Simulation summary

Within PBEsol, Sr₄Bi₂O [I4mm, tetragonal] is found to have a formation energy of -1.5 eV per atom.